Calculated properties

compound & space group & theory & remark & direct absorption onset at α = 1 μm⁻¹ [eV] & calculated offset of the absorption onset above the band gap [eV] & direct absorption onset at α = 10 μm⁻¹ [eV] & direct contribution to the absorption coefficient at 589 nm [per μm] & theoretical maximum power conversion efficiency of a 0.5 μm thick solar cell from direct absorption [%] \\
\hline
triclinic Si2As2O7 & P-1, #2 & r2SCAN+rVV10 shifted to the HSE06 gap & - & 6.19 & 0.18 & 6.67 & 0.00 & 0.0 \\
orthorhombic CrMnSb2O8 & Cmmm, #65 & r2SCAN+U shifted to the HSE06 gap & - & 3.52 & 0.67 & 4.76 & 0.00 & 0.9 \\
K2U3WO12 & P-1 & r2SCAN+U shifted to the HSE06 gap & - & 2.88 & 0.02 & 4.50 & 0.00 & 0.9 \\
RbK3Mo2O8 & P-3m1 & r2SCAN shifted to the HSE06 gap & - & 6.08 & 0.05 & 6.14 & 0.00 & 0.0 \\
monoclinic K2SnS4 (potassium tin sulfide) & C2/m, #12 & r2SCAN+rVV10 shifted to the HSE06 gap & - & 2.88 & 0.14 & 3.80 & 0.00 & 5.4 \\
Na2Mn2CrO6 & C2 & r2SCAN+U shifted to the HSE06 gap & - & 3.10 & 0.53 & 3.47 & 0.00 & 2.2 \\
K2SrP2O6 & C2/m & r2SCAN shifted to the HSE06 gap & - & 6.83 & 0.52 & 7.40 & 0.00 & 0.0 \\
tetragonal Pd2OF2 & I41/amd, #141 & r2SCAN shifted to the HSE06 gap & - & 2.92 & 0.00 & 3.09 & 0.00 & 5.5 \\
CaNb2O3(PO4)2 & C2/c & r2SCAN shifted to the HSE06 gap & - & 4.37 & 0.23 & 4.55 & 0.00 & 0.0 \\
FrSbBrF3 & P-1 & r2SCAN shifted to the HSE06 gap & - & 5.00 & 0.15 & 5.12 & 0.00 & 0.0 \\
monoclinic C5H10N2O6 & P21, #4 & r2SCAN+rVV10 shifted to the HSE06 gap & - & 6.64 & 0.06 & 7.26 & 0.00 & 0.0 \\
Ni2In-type calcium fluoride & P63/mmc, #194 & r2SCAN shifted to the HSE06 gap & - & 8.87 & 0.55 & 9.60 & 0.00 & 0.0 \\
triclinic C10H10Br2HgN6O2 & P-1, #2 & r2SCAN+rVV10 shifted to the HSE06 gap & - & 3.63 & 0.47 & 4.49 & 0.00 & 1.2 \\
Mn3Fe3(PO4)4 & P21 & r2SCAN+U shifted to the HSE06 gap & - & 4.57 & 0.61 & 6.19 & 0.00 & 0.0 \\
rhombohedral magnesium gallate & R3m, #160 & r2SCAN shifted to the HSE06 gap & - & 4.55 & 0.19 & 5.53 & 0.00 & 0.0 \\
rhombohedral Sc6MoO12 (scandium molybdenum oxide) & R-3, #148 & r2SCAN shifted to the HSE06 gap & - & 3.93 & 0.13 & 4.01 & 0.00 & 0.1 \\
triclinic C6H16B10 & P-1, #2 & r2SCAN+rVV10 shifted to the HSE06 gap & - & 5.45 & 0.08 & 5.55 & 0.00 & 0.0 \\
Na4AgBr5 & R-3m & r2SCAN+rVV10 shifted to the HSE06 gap & - & 5.07 & 1.04 & 5.42 & 0.00 & 0.0 \\
rhombohedral Ba3GdInS6 (barium gadolinium indium sulfide) & R-3c, #167 & r2SCAN+rVV10 shifted to the HSE06 gap & - & 3.59 & 0.18 & 3.76 & 0.00 & 0.9 \\
NaFeMo2O8 & C2/c & r2SCAN+U shifted to the HSE06 gap & - & 3.82 & 0.05 & 4.38 & 0.00 & 0.2 \\
monoclinic Na3HoI6 (sodium holmium iodide) & C2, #5 & r2SCAN+rVV10 shifted to the HSE06 gap & 4f levels left out & 4.57 & 0.22 & 4.71 & 0.00 & 0.0 \\
orthorhombic KSF5 & Pnma, #62 & r2SCAN shifted to the HSE06 gap & - & 6.67 & 0.08 & 7.10 & 0.00 & 0.0 \\
double perovskite CrFeLa2O6 & P21/c, #14 & r2SCAN+U shifted to the HSE06 gap & - & 3.32 & 0.13 & 3.44 & 0.00 & 2.2 \\
monoclinic BeCaSi2O6 & C2/c, #15 & r2SCAN shifted to the HSE06 gap & - & 7.47 & 0.64 & 8.67 & 0.00 & 0.0 \\